Computed values

Task: estimate the PBE+rVV10L result for an atomically thin sheet of rhombohedral HgSiCSe (R3m) (2-layer).
Answer: workfunction 4.09 eV

Task: estimate the PBE+D3(BJ) result for trigonal Pt₄SSe₃Te₄ (P3m1).
Answer: lattice parameter a 3.898 Å and c 19.47 Å

Q: What does PBE+D3(BJ) give for a sheet of Mo3SSe3Te2 (Cm) (1 layer)?
A: The cleaving energy is 0.52 J/m^2.

Q: What does r2SCAN give for Nb2Mo3 (C2/m)?
A: The minimum interatomic distance is 2.743 Å.

Task: estimate the PBE+D3(BJ) result for a sheet of MgCdCl4 (C2/m) (3 layers).
Answer: cleaving energy 0.20 J/m^2

Task: estimate the LDA result for a (112̄0) slab of trigonal NbZrHfN₃ (P3m1) (9.5 Å thin film).
Answer: workfunction 2.95 eV

Q: What does RPBE give for an atomically thin sheet of GeSSe (remark: doubtful)?
A: The VBM depth below vacuum is 5.88 eV.

Task: estimate the HSE06 result for a (110) slab of elemental silicon-I (film thickness: 9.7 Å, termination: H).
Answer: calculated E_gap 1.75 eV
In the lab, bulk Si (crystalline, Fd-3m) shows a band gap of 1.1 eV.